Simulation summary

Mo2Tc (203) [P4_2/mmc, No. 131] / r2SCAN+rVV10 / surface energy 3.46 J m-2
NaPb2IO6 [Pa-3] / DFT-r2SCAN / formation enthalpy -1.07 eV per atom
SrNb2O4 [Pbcm, No. 57] / DFT-r2SCAN / atomic volume 13.4 A^3/atom
Na3Cu3SeS2 [Pmmn, No. 59] / an independent-particle absorption spectrum (r2SCAN+rVV10, shifted to HSE06's gap) / calculated absorption onset relative to the band gap 0.03 eV / birefringence (λ = 589 nm) 0.103 / refractive index at 589 nm 2.64
HgAs2 [P4_32_12, No. 96], temperature: 600, bands: hse06, carriers: electrons, doping: 19 / strained cells' stresses (r2SCAN) / longitudinal elastic modulus (AMSET input) 42 GPa
Te7S2 [C2, No. 5], temperature: 300, bands: hse06, carriers: holes, doping: 19 / strained cells' stresses (r2SCAN+rVV10) / longitudinal elastic modulus (AMSET input) 32 GPa
Ge2TeSe [R3m, No. 160], temperature: 900, bands: hse06, carriers: electrons, doping: 19 / AMSET without the carriers' screening of phonons (r2SCAN's bands fitted to HSE06's, with spin-orbit coupling) / POP share of the total electron scattering rate at 900 K (pure crystal) 71 % / inverse electron lifetime due to polar phonons in the impurity-free crystal at 900 K 54.9 per ps / AMSET-predicted Seebeck coefficient α at 900 K for 10¹⁹ cm⁻³ electron doping -354 μV/K
Ca2Sc3N4 [R-3m] / DFT-PBEsol / formation enthalpy -1.59 eV per atom